Simulation summary

hafnium oxide with a crystalline Hf₃ZrN₄ metal gate by r²SCAN with HSE06 band edges (remark: a learned potential made the glass; doubtful) -> ΦBp 4.557 eV
Fm-3m Co2FeSi(110) on F-43m AlSb(110) by r²SCAN+rVV10 with HSE06 band edges (remark: this method failed a lab check: a barrier's change between two metals on one substrate) -> ΦBn 0.78 eV, ΦBp 0.77 eV